First-principles data

According to optB88-vdW, Ti3Ag5 (space group Amm2) has a magnetic moment of 0.31 μB/atom.